Calculated properties

RuCo4Sc (F-43m) | DFT-r2SCAN | nearest neighbours (Co–Co) 2.38 Å | nearest neighbours (Co–Ru) 2.80 Å | nearest neighbours (Sc–Co) 2.80 Å
VCl3·6H2O (P2_1/c) | r2SCAN+U+rVV10 | nearest neighbours (O–H) 0.97 Å | nearest neighbours (V–O) 2.00 Å | nearest neighbours (H–Cl) 2.05 Å
ScHfAl2 (P4/mmm) | DFT-r2SCAN | nearest neighbours (Hf–Al) 2.99 Å | nearest neighbours (Sc–Al) 2.99 Å
Ni3Ca2Ge5 (Ibam) | DFT-r2SCAN | nearest neighbours (Ni–Ge) 2.34 Å | nearest neighbours (Ca–Ge) 2.92 Å
NaAgSe (Pnma) | DFT-r2SCAN | nearest neighbours (Ag–Se) 2.74 Å | nearest neighbours (Na–Se) 2.94 Å
TaCs2I5Cl (I4mm) | r2SCAN+rVV10 | nearest neighbours (Ta–Cl) 2.35 Å | nearest neighbours (Ta–I) 2.77 Å | nearest neighbours (Cs–I) 3.97 Å
Nb5S8 (P312) | r2SCAN+rVV10 | nearest neighbours (Nb–S) 2.46 Å
Ra2CuGe2O7 (P-421m) | r2SCAN+U | nearest neighbours (Ge–O) 1.72 Å | nearest neighbours (Cu–O) 1.96 Å | nearest neighbours (Ra–O) 2.72 Å
FePd5Pt2 (Pbam) | DFT-r2SCAN | nearest neighbours (Fe–Pd) 2.70 Å | nearest neighbours (Fe–Pt) 2.70 Å | nearest neighbours (Pd–Pt) 2.70 Å | nearest neighbours (Pd–Pd) 2.72 Å
Ga2Ag6Mg (C2/m) | DFT-r2SCAN | nearest neighbours (Ag–Ga) 2.80 Å | nearest neighbours (Mg–Ag) 2.83 Å
rocksalt PuSb | r2SCAN+rVV10 | nearest neighbours (Pu–Sb) 3.16 Å
C14H14OSe (P-1) | r2SCAN+rVV10 | nearest neighbours (H–O) 0.98 Å | nearest neighbours (C–H) 1.08 Å | nearest neighbours (C–O) 1.36 Å | nearest neighbours (C–C) 1.38 Å | nearest neighbours (C–Se) 1.92 Å
CaB2O4 (P6_3) | DFT-r2SCAN | nearest neighbours (B–O) 1.40 Å | nearest neighbours (Ca–O) 2.27 Å
C13H13CuKN2O3S (P-1) | r2SCAN+rVV10 | nearest neighbours (K–O) 2.58 Å
Cs3Ba2CeO6 (C2/m) | DFT-r2SCAN | nearest neighbours (Ce–O) 2.26 Å | nearest neighbours (Ba–O) 2.70 Å | nearest neighbours (Cs–O) 3.00 Å
Mo3V4 (R-3m) | DFT-r2SCAN | nearest neighbours (V–Mo) 2.61 Å
CuPt5Mg4 (P4/mmm) | DFT-r2SCAN | nearest neighbours (Pt–Cu) 2.62 Å | nearest neighbours (Mg–Pt) 2.72 Å
Pd2Si (Pnma) | DFT-r2SCAN | nearest neighbours (Pd–Si) 2.34 Å
AgCeBaS3 (Cmcm) | r2SCAN+rVV10 | nearest neighbours (Ag–S) 2.52 Å | nearest neighbours (Ce–S) 2.86 Å | nearest neighbours (Ba–S) 3.12 Å
Mg3Ag4In (R-3m) | DFT-r2SCAN | nearest neighbours (Mg–Ag) 2.84 Å | nearest neighbours (Ag–In) 2.89 Å
KAcSe2O6 (R-3) | DFT-r2SCAN | nearest neighbours (Se–O) 1.70 Å | nearest neighbours (Ac–O) 2.52 Å | nearest neighbours (K–O) 2.81 Å
ZnCu2Y2 (Immm) | DFT-r2SCAN | nearest neighbours (Cu–Cu) 2.52 Å | nearest neighbours (Cu–Zn) 2.59 Å | nearest neighbours (Y–Cu) 2.90 Å
EuAu3(CN)6·3H2O (P6_3/mcm) | r2SCAN+rVV10 | nearest neighbours (O–H) 0.97 Å | nearest neighbours (C–N) 1.16 Å | nearest neighbours (Au–C) 1.98 Å | nearest neighbours (Eu–O) 2.40 Å
TlLi4F7 (F-43m) | DFT-r2SCAN | nearest neighbours (Li–F) 1.84 Å | nearest neighbours (Tl–F) 2.18 Å
RhVP (P-62m) | DFT-r2SCAN | nearest neighbours (Rh–P) 2.30 Å | nearest neighbours (V–P) 2.50 Å
Ag6ZrSc2 (C2/m) | DFT-r2SCAN | nearest neighbours (Ag–Ag) 2.89 Å | nearest neighbours (Zr–Ag) 2.90 Å | nearest neighbours (Sc–Ag) 2.91 Å
AuTi4C3 (P6_3/mmc) | DFT-r2SCAN | nearest neighbours (Ti–C) 2.07 Å | nearest neighbours (Ti–Au) 2.87 Å
Rh5Hf (Cmmm) | DFT-r2SCAN | nearest neighbours (Rh–Rh) 2.67 Å | nearest neighbours (Hf–Rh) 2.74 Å
HfPa3Li3Se8 (R-3m) | DFT-r2SCAN | nearest neighbours (Hf–Se) 2.71 Å | nearest neighbours (Li–Se) 2.77 Å | nearest neighbours (Pa–Se) 2.90 Å
Rb2BaUTe4 (P2/m) | r2SCAN+rVV10 | nearest neighbours (U–Te) 3.04 Å | nearest neighbours (Ba–Te) 3.43 Å | nearest neighbours (Rb–Te) 3.55 Å
PrLaTl2S4 (P2/m) | r2SCAN+rVV10 | nearest neighbours (Pr–S) 2.87 Å | nearest neighbours (La–S) 2.89 Å | nearest neighbours (Tl–S) 3.24 Å
Cs2SiO4H2 (P-1) | DFT-r2SCAN | nearest neighbours (H–O) 0.99 Å | nearest neighbours (Si–O) 1.59 Å | nearest neighbours (Cs–O) 2.96 Å